Simulation summary

crystal	case	method	mean bond length from La to the ligand's carboxyl O [Å]	mean bond length from La to water [Å]	number of hydrogen bonds donated to the outer waters	number of hydrogen bonds accepted from the outer waters
aqueous [La(C3H2O4)2(H2O)7]⁻	tricapped trigonal prismatic, singlet, ligand bound by 2 carboxyl O; ligand, in any protonation state: malonate	B3LYP-D4/C-PCM with 12 explicit outer waters	2.636	2.680	6	12